Crystal, Case, Functional, Work function [eV]
Ta2NbP3, "(10-10) film, about 10 Å thick ({11-20} on the underlying hexagonal axes)", DFT-LDA, 4.13